DFT results

r2SCAN+SOC run on TaPtSi (Pnma) finished: mean atomic volume = 15.0 Å³ per atom
DFT-PBEsol run on ZrNbCN (Pmm2), O substitutional on N (next to 4 Nb and 2 Zr), 1 in 8 finished: ΔE_sub = -1.54 eV
rev-vdW-DF2 run on BaCuAs (I41md), (110) slab, 7.8 Å film (remark: doubtful: it includes the strain energy of another functional's geometry) finished: surface energy σ = 0.73 J/m^2
DFT-r2SCAN run on ZrPtIn5 (P4/mmm), Pb substitutional on In (11-fold site), 1 in 20 finished: D(E) averaged from about 0.4 eV below to about 0.4 eV above EF = 0.434 states/eV per atom
DFT-PBEsol run on SrNi2Si2 (I4/mmm) finished: D(E) averaged from about 0.2 eV below to about 0.2 eV above EF = 0.611 states/eV per atom, modulus of rigidity (Hill average) = 54.46 GPa, VRH Young's modulus = 136.1 GPa, elastic stiffness constant C11 = 196.8 GPa, elastic stiffness constant C12 = 44.23 GPa, elastic stiffness constant C13 = 61.23 GPa
SG4 run on BaPt2P (I41/amd), Se substituting for P, 1 in 8 finished: ΔE_sub = 0.18 eV
DFT-HSE06 run on Fr2LiInCl6 (Fm-3m), neutral vacant Fr site, 30-atom cell, from the pure elements (remark: doubtful: it includes the strain energy of another functional's geometry) finished: formation energy E_f = 6.29 eV
DFT-HSE06 run on delafossite PdCoO2 finished: D(E) averaged from about 0.4 eV below to about 0.4 eV above EF = 0.086 states/eV per atom
HSE12 run on ordered GaSe0.5S0.5 (P-6m2) finished: calculated width of the largest electronic gap close to EF = 2.225 eV, calculated energy gap between occupied and unoccupied states = 2.225 eV
r2SCAN+D3(BJ) run on Sr4Sn2PO7 (Cmm2), far pair finished: total magnetization of the cell = 2 μB, largest local spin magnetic moment μ_spin = 0.478 μB, pair interaction energy E_int (negative values indicate attraction) = -1.002 eV
DFT-PBEsol run on Zr2TiCo3Cu6 (Fmmm) finished: longitudinal sound velocity vl (polycrystalline) = 5.409 km/s, transverse elastic wave velocity in the polycrystal = 2.590 km/s, θD^el = 371.3 K
optB88-vdW run on ordered AlAs0.75Sb0.25 (P3m1), neutral Al on the As site (site 4 of 6), 64-atom cell (remark: doubtful) finished: calculated width of the largest electronic gap close to EF = 0.476 eV